DFT results

When orthorhombic ZrSnTe₁₀ (zirconium tin telluride) [Amm2] is calculated with PET-OMat-S (machine-learned potential) (remark: doubtful: it includes the strain energy of another functional's geometry), the mixing enthalpy with respect to Cmcm ZrTe₅ and Cmcm SnTe₅ is 12.53 meV/atom.